Simulation summary

| formula | symmetry | method | ΔH_mix relative to CdHgSSe (R3m) and CdHgTeSe (R3m) [meV per atom] |
|---|---|---|---|
| ordered Cd0.5Hg0.5Te0.25S0.25Se0.5 | #6 | DFT (PBEsol) | 8.870 |